Calculated properties

hexagonal Cu3 Sn1 (P6_3/mmc), (0001) surface plane, 6.5 Å thin film by DFT-PBEsol (remark: doubtful: it includes the strain energy of another functional's geometry) -> surface energy γ 1.2 J/m²
Hf4N3 (I4/mmm), (100) surface, 4.5 Å film by DFT-PBEsol -> surface energy γ 1.8 J/m²
PdSbTe (P213), (001) surface, 6.6 Å film by DFT-r2SCAN (remark: doubtful: it includes the strain energy of another functional's geometry) -> surface energy γ 0.5 J/m²
hexagonal ordered W0.5Mo0.5N (P6_3/mmc), (11-20) surface plane, 7.0 Å thin film by DFT (LDA) -> surface energy γ 2.9 J/m²
B2 CoTi (Pm-3m), (110) surface, 12.7 Å film by DFT-r2SCAN (remark: doubtful: it includes the strain energy of another functional's geometry) -> surface energy γ 2.3 J/m²
orthorhombic ordered Sr0.5Ca0.5H2 (Pmc2_1), (010) surface plane, 20.8 Å thin film by BLYP+D3(BJ) -> surface energy γ 1.0 J/m²
Hf (Fm-3m), (110) surface, 4.7 Å film by DFT-PBEsol -> surface energy γ 1.9 J/m²
wurtzite MgSe (P63mc), (11-20) surface, 8.4 Å film by PET-OMat-S (machine-learned potential) -> surface energy γ 0.4 J/m²
C54 titanium disilicide, (001) surface plane, 6.4 Å thin film by RPBE (remark: doubtful: it includes the strain energy of another functional's geometry) -> surface energy γ 1.7 J/m²
monoclinic molybdenum tetraphosphide (C2/c), (001) surface plane, 11.0 Å thin film by MACE-MPA-0 (machine-learned potential) -> surface energy γ 0.9 J/m²
tetragonal Al1 Co1 Cu1 Ti1 (P4mm), (110) surface plane, 9.9 Å thin film by DFT-PBE (remark: doubtful: it includes the strain energy of another functional's geometry) -> surface energy γ 1.6 J/m²
epsilon-Au3In, (100) surface plane, 4.7 Å thin film by DFT-PBE (remark: doubtful: it includes the strain energy of another functional's geometry) -> surface energy γ 0.5 J/m²
monoclinic Co1 Ge1 Ir1 Si1 (P2_1), (100) surface plane, 9.3 Å thin film by PET-OMat-S (machine-learned potential) -> surface energy γ 1.4 J/m²
tetragonal BaO2 (I4/mmm), (001) surface, 13.7 Å film by DFT (LDA) (remark: doubtful: it includes the strain energy of another functional's geometry) -> surface energy γ 0.4 J/m²
tetragonal ordered Hf0.25Ti0.75 (P4/mmm), (110) surface plane, 8.5 Å thin film by DFT-PBE -> surface energy γ 1.5 J/m²
indium monophosphide, (110) surface plane, 10.4 Å thin film by PET-OMat-S (machine-learned potential) -> surface energy γ 0.6 J/m²; vs experiment: surface energy 0.86 J/m² (single crystal, (110) face, indentation bend fracture)
C2/c iron(II) metasilicate clinopyroxene, (001) surface plane, 5.0 Å thin film by PET-OMat-S (machine-learned potential) -> surface energy γ 0.9 J/m²
InAlPAs (P3m1), (11-20) surface, 10.3 Å film by PET-OMat-S (machine-learned potential) -> surface energy γ 0.4 J/m²
rhombohedral Ir1 Mo1 (R-3m), (10-10) surface plane, 3.9 Å thin film by revPBE (remark: doubtful: it includes the strain energy of another functional's geometry) -> surface energy γ 2.8 J/m²
cubic dimagnesium silicide (Fm-3m), (110) surface plane, 6.7 Å thin film by WC (remark: doubtful: it includes the strain energy of another functional's geometry) -> surface energy γ 1.0 J/m²
tetragonal Mo1 N1 Ti1 (I4_1md), (110) surface plane, 4.4 Å thin film by DFT-PBE (remark: doubtful: it includes the strain energy of another functional's geometry) -> surface energy γ 2.7 J/m²
orthorhombic Mo5 Nb1 (Cmmm), (010) surface plane, 6.7 Å thin film by PET-OMAD-S (machine-learned potential) -> surface energy γ 3.1 J/m²
Ti2PtPdSi2 (Pmn21), (100) surface, 3.8 Å film by DFT-r2SCAN -> surface energy γ 2.1 J/m²
demicheleite-(I) (bismuth thioiodide), (010) surface plane, 6.2 Å thin film by PW91 (remark: doubtful: it includes the strain energy of another functional's geometry) -> surface energy γ 0.3 J/m²